| crystal | symmetry | case | method | remark | result | expt. |
|---|---|---|---|---|---|---|
| Ta2PAsS6 | No. 8 | - | PBE+D3(BJ) | - | volume per atom 19.8 Å³/atom | - |
| SnAgNi2 | No. 225 | fixed Ni2MnSn cell | DFT-PBE | - | avg. NN distance rNN 2.624 angstrom; average distance from the Ag site to its 8 nearest neighbors 2.624 angstrom | - |
| FeTiO3 | No. 161 | - | LAK | - | magnetic moment 0.80 μB per atom | - |
| La2SSe2 | No. 187 | (10-10)-plane biaxial strain: -0.5% | DFT-PBE | - | cell length c 9.390 angstrom; D_calc 4.446 g/cc; avg. NN distance rNN 2.916 angstrom; distance from lanthanum to the closest atom in its first coordination shell 2.676 angstrom; longest La bond length in the first coordination shell 3.153 angstrom; ε⊥ (normal to the (10-10) plane) 0.529 % | - |
| FeTeSe | Pmn21 | +2% biaxial strain in the (001) plane | DFT-PBE | - | average in-plane stress (σxx + σyy)/2 (tensile > 0) 4.649 GPa | - |
| cubic PbZrO3 | Pm-3m | - | CHGNet 0.3.0 (machine-learned potential) | - | bulk elastic modulus 174 GPa | PbZrO3 (Pbam): bulk modulus 102 GPa |
| B4PAsSb2 | P3m1 | - | PET-MAD-S 1.6 (machine-learned potential) | - | lowest optical phonon frequency at Γ (imaginary shown as negative) 84.77 cm-1 | - |
| Ti3NbSi4 | No. 47 | (001)-plane biaxial strain: +2.4% | DFT-PBEsol | - | longest Si bond length in the first coordination shell 2.903 angstrom; ε⊥ (normal to the (001) plane) -2.388 % | - |
| rock-salt indium mononitride | - | +1.6% strain along the [001] axis, no transverse cell relaxation | DFT-PBEsol | - | theoretical energy band gap 0.00 eV | unstrained InN (P63mc): band gap 0.7 eV (approximate) |
| ordered Ta0.25Nb0.75N | No. 166 | - | SevenNet-l3i5 (machine-learned potential) | - | volume per atom 11.0 Å³/atom | - |
| Ni6SbTe2 | No. 107 | - | DFT-PBE | - | N(E) within ~0.2 eV of EF 0.711 states/eV per atom | - |
| Sn3CuAu2 | No. 164 | - | r2SCAN+SOC | doubtful: it includes the strain energy of another functional's geometry | formation energy per atom -0.11 eV atom⁻¹ | - |